Calculated properties

| Compound | Symmetry | System | Method | Result |
|---|---|---|---|---|
| Ce3ZrO8 | #12 | P = 10 GPa | DFT-PBEsol | longest distance from Zr to its first shell of neighbours 2.227 Å; change in volume -4.325 % |
| HfZrTi2O8 | C222 | +2.4% uniaxial strain along [001] | DFT-PBEsol | longest distance from Zr to its first shell of neighbours 2.153 Å; mean transverse strain -0.989 % |
| Hf2ZrSi3N8 | P1 | +2% biaxial strain in the (010) plane | DFT-PBEsol | longest distance from Zr to its first shell of neighbours 2.216 Å; strain normal to the (010) plane -1.457 % |
| ZrTi2PtSi4 | #6 | uniaxially strained by +3% along [010] | DFT-PBE | longest distance from Zr to its first shell of neighbours 2.720 Å; mean transverse strain -1.212 % |
| ordered Zr0.25Ti0.75Si0.5Ge0.5 | #25 | P = 4 GPa | DFT-PBE | longest distance from Zr to its first shell of neighbours 3.059 Å; change in volume -3.607 % |
| PbZrO3 | #38 | -0.8% biaxial strain parallel to (001) | DFT-r2SCAN | longest distance from Zr to its first shell of neighbours 2.222 Å; strain normal to the (001) plane 0.750 % |
| ordered Zr0.5Hf0.5N | #59 | uniaxially strained by -0.75% along [010] | DFT-PBE | longest distance from Zr to its first shell of neighbours 2.307 Å; mean transverse strain 0.141 % |
| ordered Hf0.75Zr0.25O2 | #25 | +2.4% biaxial strain parallel to (100) | DFT-PBE | longest distance from Zr to its first shell of neighbours 2.095 Å; strain normal to the (100) plane -1.862 % |